Task: estimate the r2SCAN meta-GGA result for K2RbBiF6 (No. 146) (+3% biaxial strain in the (11-20) plane).
Answer: calculated band gap 5.34 eV

Q: What does r2SCAN+D3(BJ) give for InSiTe2S (No. 5)?
A: The lattice constant a is 6.821 Å, the lattice constant b is 11.70 Å, the lattice constant c is 7.103 Å, the density is 5.042 g/cm³, the mean distance to the nearest neighbour is 2.406 Å and the β of the conventional cell is 91.56 °.

Task: estimate the PET-MAD-S 1.6+D3(BJ) (machine-learned potential) result for Zn4SSe3 (P-43m) (at 6 GPa).
Answer: mean lattice thermal conductivity at 300 K 18.95 W/(m K) and mean lattice thermal conductivity at 300 K with a single isotope of each element 20.00 W/(m K)

Q: What does r2SCAN meta-GGA give for MgZnS2 (I-42d) (at 3 GPa)?
A: The change in volume is -3.949 %.

Q: What does MACE-MPA-0 (machine-learned potential) give for InGaS2Se (No. 8) (+1.5% biaxial strain in the (001) plane)?
A: The lowest optical phonon at the zone centre (negative if imaginary) is 26.71 cm⁻¹.

Q: What does PET-OMat-S (machine-learned potential) give for rock-salt titanium carbide (+1.5% uniaxial strain along [110]) (remark: without LO-TO splitting)?
A: The top optical phonon is 472 cm⁻¹.

Q: What does DFT (PBEsol) give for Sn2GeSiO8 (No. 44)?
A: The energy of formation is -1.91 eV per atom.

Q: What does DFT (PBEsol) give for MgYScPd2 (No. 119)?
A: The volume is 20.5 Å³ per atom.

Measurements on CuAlO2 (delafossite, R-3m) find a thermal conductivity of 3.5 W/(m K) (298 K) and a thermal conductivity of 3.5 W/(m K) (298 K, bulk material).
Task: estimate the r2SCAN meta-GGA result for 2H-copper aluminum oxide (No. 194).
Answer: lowest optical phonon at the zone centre (negative if imaginary) 76.87 cm⁻¹, mean lattice thermal conductivity at 300 K 65.41 W/(m K), lattice thermal conductivity across the c axis at 300 K 58.06 W/(m K), lattice thermal conductivity along the c axis at 300 K 80.09 W/(m K) and mean lattice thermal conductivity at 300 K with a single isotope of each element 66.42 W/(m K)

Q: What does DFT (PBEsol) give for AlGa2PAs2 (No. 119)?
A: The elastic constant C13 is 54.29 GPa, the elastic constant C33 is 117.2 GPa, the elastic constant C44 is 56.35 GPa, the Poisson's ratio (Hill average) is 0.252, the Vickers hardness (empirical estimate) is 6.731 GPa and the longitudinal speed of sound in a polycrystal is 5.529 km/s.

Q: What does r2SCAN meta-GGA give for MgSc2C2 (No. 164)?
A: The density is 3.419 g/cm³, the mean distance to the nearest neighbour is 2.351 Å, the lattice constant a is 3.951 Å, the lattice constant c is 4.966 Å and the mean distance from the Sc site to its 4 nearest neighbours is 2.318 Å.

Q: What does SevenNet-l3i5 (machine-learned potential) give for CuAl2-type Ta2Ni (+2% biaxial strain in the (100) plane, other dimensions held)?
A: The lowest optical phonon at the zone centre (negative if imaginary) is 76.32 cm⁻¹.

Task: estimate the r2SCAN meta-GGA result for GaTeS (No. 63) (at 4.5 GPa).
Answer: volume 21.9 Å³ per atom

Q: What does vdW-DF-cx give for Si2CGe (No. 115) (at 2.5 GPa)?
A: The calculated band gap is 0.00 eV.

Q: What does PET-MAD-S 1.6 (machine-learned potential) give for Sn3HgPb2S6 (P-31m)?
A: The energy of formation is -0.40 eV per atom.

Task: estimate the HSE12 result for Cs2Ba2AsSb (No. 99) (at 1 GPa).
Answer: calculated band gap 1.87 eV

Q: What does LDA (VWN) give for AlGa3P2N2 (No. 139) (remark: doubtful: it includes the strain energy of another functional's geometry)?
A: The energy of mixing from Ga2PN and Al2PN in the P4/mmm structure is -7.171 meV/atom.

Q: What does PET-OMat-S (machine-learned potential) give for TaNbSi2As2 (No. 99)?
A: The bulk modulus is 158 GPa.

Task: estimate the TASK result for Rb2Cu2SSe (No. 38).
Answer: calculated smallest direct gap 2.323 eV

Q: What does SevenNet-0 (machine-learned potential) give for Zr4InC2S (No. 187)?
A: The energy of formation is -1.03 eV per atom.

Q: What does GAM give for SrAu4ZnIn (No. 119)?
A: The volume is 22.3 Å³ per atom.

Q: What does HSE06 hybrid DFT give for Cd4MgZnSe5Te (No. 8)?
A: The volume is 28.6 Å³ per atom.

Task: estimate the DFT (PBEsol) result for SrCaZrPbO6 (No. 146) (+1.6% uniaxial strain along [1-100], other dimensions held).
Answer: energy relative to the unstrained cell 2.628 meV/atom and uniaxial stress, positive in tension 3.730 GPa

Q: What does rVV10 give for B3PN2 (No. 63)?
A: The volume is 11.5 Å³ per atom.

Task: estimate the DFT (PBEsol) result for gallium monoxide (GaO) (No. 71) (+4.5% biaxial strain in the (001) plane, other dimensions held).
Answer: energy relative to the unstrained cell 39.65 meV/atom and mean in-plane stress, positive in tension 10.38 GPa

Q: What does HSE06 hybrid DFT give for WNb2C2Si (No. 194)?
A: The lowest optical phonon at the zone centre (negative if imaginary) is 58.68 cm⁻¹.

Q: What does MACE-MPA-0 (machine-learned potential) give for LuScCu4O8 (No. 82)?
A: The volume is 10.4 Å³ per atom.

Task: estimate the HSE06 hybrid DFT result for In7AlP8 (No. 160) (on the lattice of In7AlAs8).
Answer: calculated band gap 0.94 eV

Task: estimate the HSE06 hybrid DFT result for ScHfO (No. 129) (remark: without LO-TO splitting).
Answer: top optical phonon 425 cm⁻¹

Q: What does r2SCAN meta-GGA give for Y2Si3Al3 (No. 47) (on the lattice of Y2Ga3Al3)?
A: The density of states within about 0.2 eV of the Fermi level is 0.429 states/eV per atom.

Task: estimate the r2SCAN meta-GGA result for In2AlAs2Sb (I-4m2) (at 6 GPa).
Answer: lowest optical phonon at the zone centre (negative if imaginary) 33.54 cm⁻¹, mean lattice thermal conductivity at 300 K 7.779 W/(m K), lattice thermal conductivity across the c axis at 300 K 9.302 W/(m K) and mean lattice thermal conductivity at 300 K with a single isotope of each element 7.795 W/(m K)

Task: estimate the PET-OMat-S (machine-learned potential) result for MnAlO3 (No. 148) (remark: not the ground state).
Answer: lowest optical phonon at the zone centre (negative if imaginary) -510.1 cm⁻¹